Calculated properties

| Crystal | System | Method | Remark | Result |
|---|---|---|---|---|
| (0001) surface of β-Si3N4 covered by 6.0 NH2 and 6.0 NH per nm² | reaction N-H* + HfCp(NMe2)3 → N-Hf(C5H5)(NMe2)2* + HNMe2 (first ligand exchange), in-plane supercell area 1.50 nm² | r²SCAN+rVV10 | not checked against measurements; includes a rearrangement after desorption | E_des of the gaseous product -0.43 eV |
| β-Ga2O3 | As atom occupying an O lattice site (As_O), charge 0, spin 1/2, on the O site with 3 Ga at a mean 1.91 Å, about Cs symmetry, nucleus: Ga with 5 O at 1.94 to 2.17 Å and 1 As at 2.34 Å, 2.34 Å from the atom with the most spin, mean of 2 alike | r²SCAN on HSE06 geometries | this charge is never the stable one; the isotropic part lacks core polarization; in a test radical the isotropic part was over 25% off the all-electron value | gallium-69 contact hyperfine constant 79.6 MHz; axial hyperfine coupling constant b of ⁶⁹Ga (with A∥ = a + 2b) 7.15 MHz |
| SiMe3(NMe2) adsorbed on Si(100)-(2×1), with one OH and one H on each dimer, and every OH on the same side of the row | intact molecule, surface coverage 0.85 nm^-2 | r²SCAN+rVV10 | - | adsorption-induced deformation energy of the surface 0.21 eV; deformation energy of the adsorbate 0.04 eV; interaction energy of the strained adsorbate and surface in the distortion/interaction analysis -1.06 eV; ΔEc,nl on adsorption (nonlocal dispersion term) -0.35 eV |
| low-density a-InGaZnO4 (4.75 g/cm³) with interstitial H | number of atoms: 168, sample index: 3 | HSE06 (relaxed in HSE06) + transition-state theory with r²SCAN prefactors | a learned potential made the glass; the activation energy is too high, to judge by measurements | log10 of the defect diffusivity in cm²/s, charge +1, 100 °C -23.4; log10 of the defect diffusivity in cm²/s, charge +1, 200 °C -18.8; log10 of the defect diffusivity in cm²/s, charge +1, 300 °C -15.7; log10 of the defect diffusivity in cm²/s, charge +1, 400 °C -13.6 |
| MoOF adsorbed on Mo(111) | - | RPBE//rev-vdW-DF2 | the same calculation in rev-vdW-DF2 missed its lab check on binding energies | adsorption Gibbs free energy ΔG_ads(T, p) at T = 200 °C and p = 10 Pa, harmonic approximation -3.81 eV; adsorption Gibbs free energy ΔG_ads(T, p) at T = 300 °C and p = 10 Pa, harmonic approximation -3.51 eV; adsorption Gibbs free energy ΔG_ads(T, p) at T = 400 °C and p = 10 Pa, harmonic approximation -3.22 eV |
| reaction TaI5* + AlH2* → TaI4* + AlH2I* on the Al-terminated Al3Ta(110) surface | - | harmonic transition-state theory on optB88-vdW//rev-vdW-DF2 | the same calculation in rev-vdW-DF2 missed its lab check on barriers; a lower minimum lies just before the saddle; further bonds break past the saddle | log10 of the forward rate coefficient in s⁻¹ per surface site at 200 °C, for unit coverages of the reactants 12.1; log10 of the forward rate coefficient in s⁻¹ per surface site at 300 °C, for unit coverages of the reactants 12.1; log10 of the forward rate coefficient in s⁻¹ per surface site at 400 °C, for unit coverages of the reactants 12.2 |
| wurtzite CoO(0001) with 5.7 bridging OH per nm² (a model of cobalt's native oxide) | bis(ethylcyclopentadienyl)ruthenium adsorbed on a full inhibitor layer of aniline (bound by aniline + OH* → C6H6N* + H2O; 3.6 per nm²), 1.40 nm² cell | r²SCAN+rVV10 | - | shortest intermolecular H···H contact (molecule to inhibitor) 2.22 Å; z(Ru, precursor) − z(top heavy atom, undisturbed layer) 1.6 Å; total Bader charge of the adsorbed molecule -0.01 e |
| amorphous In-Ga-Zn oxide (In:Ga:Zn = 1:1:2) | O atom (bonded to 2 In and 1 Ga; 3.02 Å from the defect) at interstitial H (charge -1; as a hydroxyl; nearest metals Zn at 2.5 Å, Zn at 2.6 Å, Ga at 2.9 Å, In at 3.4 Å and Ga at 3.5 Å) | LAK on r²SCAN geometries | such values missed their lab check; a learned potential made the glass; metals trap two of the electrons, and in HSE06 such forms are almost never as stable as charge +1 | electric quadrupole coupling constant C_Q of the O-17 nucleus 5.28 MHz |